At the DFT-PBEsol level, BaPbTa2O6 [P4/mmm] shows a calculated band gap of 0.0 eV.